Simulation summary

CaSr3Pd (Fmm2) by OFR2 => calculated E_gap 0.00 eV
BaSn₂Te₃ (P3̄m1, no. 164), (112̄0) surface plane, 9.2 Å film by DFT-r2SCAN (remark: doubtful: it includes the strain energy of another functional's geometry) => γ_surf 0.25 J m-2